Simulation summary

- N2 adsorbed on Al-terminated γ-TiAl(110): rev-vdW-DF2 (remark: this method missed its lab check) ΔE_ads (negative for stable adsorption) -1.24 eV, formation energy ΔEf with respect to gaseous NH3 and H2 0.44 eV
- Ru(acac)3 adsorbed on Ru(0001) precovered with 5.7 NH per nm², 1.59 nm² cell, acac: acetylacetonate: optB88-vdW//rev-vdW-DF2 (remark: the same calculation in rev-vdW-DF2 missed its lab check on clean surfaces) ΔE_ads (negative for stable adsorption) -1.84 eV, change in E_ads with respect to the pristine surface (positive = less strongly bound) 1.24 eV
- CHCOH adsorbed on the Co(0001) surface: optB88-vdW//rev-vdW-DF2 (remark: the same calculation in rev-vdW-DF2 missed its lab check) ΔE_ads (negative for stable adsorption) -3.17 eV, formation energy w.r.t. CH4(g) + H2O(g) + H2(g) 2.26 eV
- InMe3 adsorbed on amorphous Al2O3 with 7.2 OH per nm², 0.90 intact molecules per nm²: ωB97M-V//r2SCAN+rVV10 (remark: not checked against measurements; one small patch, and a learned potential made the glass; the surface is metastable, as it has a lower form; at best metastable, as a reacted form is lower in r2SCAN+rVV10; a bond of the surface opens) binding energy to the surface (negative if bound) -1.36 eV
- dicobalt hexacarbonyl tert-butylacetylene adsorbed on Si(100)-(2×1), with one Cl on each dimer atom, 0.42 intact molecules per nm²: r2SCAN+rVV10 (remark: not checked against measurements) binding energy to the surface (negative if bound) -0.64 eV
- adsorbed HCOOH on the O-terminated TiN(111) surface, where O fully occupies the next N layer and every third O carries one H, 1.08 intact molecules per nm²: vdW-DF2 (remark: not checked against measurements; an idealized termination) binding energy to the surface (negative if bound) -0.77 eV
- GeH4/β-Si3N4(0001) with 6.0 OH and 6.0 NH per nm², 0.67 intact molecules per nm²: HSE06-D3//r2SCAN+rVV10 (remark: not checked against measurements; the surface is metastable, as it has a lower form) binding energy to the surface (negative if bound) -0.33 eV
- atomic Cl adsorbed on Si-terminated NiSi2(111) precovered with 3.3 (EtCp) per nm², slab area 1.54 × 10⁻¹⁴ cm² per cell: optB88-vdW//rev-vdW-DF2 (remark: the same calculation in rev-vdW-DF2 missed its lab check on clean surfaces; the layer rearranges into a lower form than its reference; the search may have missed a lower arrangement of the layer) ΔE_ads (negative for stable adsorption) -3.23 eV